Crystal	Symmetry	Case	Functional	Remark	Result
Ge-I	-	C–Al complex (C_Ge–Al_Ge), at the measured lattice, charge -1, C3v symmetry, local vibrational mode: the highest of 4, mainly a stretch of Al-C	r2SCAN	-	KE(defect C)/KE(mode) 0.84; KE(defect Al)/KE(mode) 0.15; angular deviation from ⟨111⟩ of the motion of the carbon atom in the defect 0 °
wurtzite GaN	P6₃mc, hexagonal	F–In complex (Fᵢ–In_Ga), charge -1, Cs symmetry, local vibrational mode: the highest of 7 found about its light atoms, mostly of atoms other than the defect's F	r2SCAN	further local modes may be missing	mode kinetic energy fraction on N at 2.32 Å from the defect F atom (higher value of 2 such neighbors) 0.57; squared amplitude of the normalised mass-weighted eigenvector on one N atom at a distance of 2.33 Å from the defect F 0.25; kinetic energy distribution (KED) fraction for the more weakly contributing of 2 N atoms located 2.32 Å from the defect F 0.06; KE(defect F)/KE(mode) 0.03
cubic InP	F4̄3m, cubic	P–Mg complex (P_In–Mg_In), charge +1, Cs symmetry, local vibrational mode: the 8th highest of 12 found about its light atoms, in a phonon gap	r2SCAN	further local modes may be missing	mode kinetic energy fraction on the 3rd largest contributor of the 3 P neighbours 2.27 Å from the defect's P 0.04; angular deviation from ⟨110⟩ of the motion of the magnesium atom in the defect 16 °
zinc blende GaAs	-	vacancy–Si complex (V_Ga–Si_Ga), charge -2, Cs symmetry, local vibrational mode: the 3rd highest of 3	r2SCAN	-	KE(defect Si)/KE(mode) 0.81; mode kinetic energy fraction on As at 2.42 Å from the defect Si atom (higher value of 2 such neighbors) 0.07; kinetic energy distribution (KED) fraction for the more weakly contributing of 2 As atoms located 2.42 Å from the defect Si 0.07; angular deviation from ⟨110⟩ of the motion of the silicon atom in the defect 1 °